First-principles data

PET-OMAD-S (machine-learned potential) predicts that InGa6P7 [R3m, #160] has a mean atomic volume of 20.8 Å^3/atom.
HSEsol gives HgMg4STe4 [R3m, #160] a mean atomic volume of 30.9 Å^3/atom.
DFT (PBEsol) gives AgCuZn2 [I4/mmm, #139] a mean atomic volume of 13.8 Å^3/atom.
DFT (PBEsol) gives CuIn2 [Fm-3m, #225] a mean atomic volume of 20.5 Å^3/atom.
r2SCAN+D4 predicts that ZnIn2Te4 [R3m, #160] has a mean atomic volume of 32.9 Å^3/atom.
PET-MAD-S 1.6 (machine-learned potential) predicts that MoZn3Ga3 [R-3m, #166] has a mean atomic volume of 15.9 Å^3/atom.
r2SCAN+SOC gives TiPtZn [P4/nmm, #129] a mean atomic volume of 15.6 Å^3/atom.
r2SCAN+SOC gives Ge2Sn3Si2C [Amm2] a mean atomic volume of 23.2 Å^3/atom.
r2SCAN meta-GGA gives Mg2ZnN2 [I4/mmm, #139] (at 12 gigapascals) a mean atomic volume of 10.9 Å^3/atom.
HSE12 gives ZrPd2Mg [Fm-3m, #225] a mean atomic volume of 17.3 Å^3/atom.
MACE-MPA-0+D3(BJ) (machine-learned potential) predicts that BeS [R-3m, #166] has a mean atomic volume of 14.4 Å^3/atom.
HISS predicts that NaCoO2 [P4/nmm, #129] (remark: not the ground state) has a mean atomic volume of 12.5 Å^3/atom.
AM05 gives Ni4Se3O [I-42m, #121] a mean atomic volume of 15.0 Å^3/atom.
PET-OMat-S (machine-learned potential) gives CdZn3Se2Te2 [R3m, #160] a mean atomic volume of 28.2 Å^3/atom.
BLYP predicts that Cu4SeO [P-43m, #215] has a mean atomic volume of 19.1 Å^3/atom.
PET-OMat-S (machine-learned potential) predicts that ZnCu2 [Fd-3m, #227] has a mean atomic volume of 13.3 Å^3/atom.